| Formula | Space group | Case | Theory | Remark | Result |
|---|---|---|---|---|---|
| BaPt3Ni2 | P6/mmm, hexagonal | - | DFT-LDA | - | volume per atom 16.7 Å³ per atom |
| ScIrCo4 | F-43m, cubic | - | SevenNet-l3i5 (machine-learned potential) | without LO-TO splitting | highest phonon wavenumber at q = 0 (without LO–TO splitting) 374 cm-1 |
| Fe3GaAl2 | P4/mmm, tetragonal | biaxially strained by -3.6% in the (001) plane, cell otherwise fixed | DFT (PBEsol) | - | density of states N(E) averaged over approximately EF ± 0.2 eV 1.021 states/eV per atom; spin polarization P close to the Fermi level -65.82 %; largest local magnetic moment (spin contribution) 0.714 μ_B; strain energy 43.82 meV atom⁻¹; mean in-plane normal stress in the tension-positive convention -18.52 GPa |
| Ti2FeIr2PdAl2 | P-4m2, tetragonal | biaxially strained by +2% in the (001) plane, cell otherwise fixed | r2SCAN meta-GGA | - | frequency of the lowest Γ-point optical mode (negative values denote imaginary frequencies) 101.8 cm-1 |
| LaNiAl3 | I-4m2, tetragonal | in the unit cell of LaNiGa3 | r2SCAN meta-GGA | - | average nearest-neighbor distance 2.642 Å; average first-shell bond length around the Al site 2.501 Å |
| BiNbO4 | C2, monoclinic | in the unit cell of BiVO4 | DFT (PBEsol) | - | 50th-percentile optical transition energy 6.641 eV |
| MgPt2Al | P4/mmm, tetragonal | - | HSE06 hybrid DFT | - | density of states N(E) averaged over approximately EF ± 0.2 eV 0.218 states/eV per atom; ⟨vF⟩ 9.045 10⁵ m/s; Hill-averaged shear modulus GH 71.57 GPa; Young's modulus (Voigt–Reuss–Hill average) 186.5 GPa; second-order elastic constant C11 253.5 GPa; second-order elastic constant C12 94.76 GPa |
| La2AgIn3 | P3m1 | at 4.5 GPa | DFT (PBEsol) | without LO-TO splitting | highest phonon wavenumber at q = 0 (without LO–TO splitting) 173 cm-1 |